First-principles data

Compound	Space group	Functional	Volume [Å³/atom]
intermetallic TaMoRu3Rh3	P-6m2, No. 187	OFR2	14
AuInS2	I-42d	DFT (r2SCAN)	24